Simulation summary

Task: estimate the DD-PBE0 on HSE06 geometries result for the vacancy–Ge complex (Va_O–Ge_Si) in α-quartz silicon(IV) oxide (space group P3221, #154) (charge -1, spin 1/2, about C1 symmetry, nucleus: O with 1 Si at 1.57 Å and 1 Ge at 1.87 Å, 1.87 Å from the atom with the most spin) (remark: a lower, rearranged state exists).
Answer: ¹⁷O A_iso -153 MHz, anisotropic part b of the ¹⁷O hyperfine interaction (A∥ = a_iso + 2b) -13.4 MHz, eQV_zz/h at the ¹⁷O nucleus -5.14 MHz and site spin magnetisation (Voronoi-cell integration) 0.097 electrons

Q: What does r²SCAN on HSE06 geometries give for the O–Si complex (O_i–Si_Hf) in monoclinic hafnium(IV) oxide (space group P21/c, #14) (charge -1, spin 1/2, about C1 symmetry, nucleus: O with 1 O at 1.98 Å and 3 Hf at 2.14 to 2.16 Å, with the most spin) (remark: this charge is never the stable one; in a test radical the isotropic part was over 25% off the all-electron value)?
A: The ¹⁷O A_iso is -82.3 MHz and the anisotropic part b of the ¹⁷O hyperfine interaction (A∥ = a_iso + 2b) is -73.7 MHz.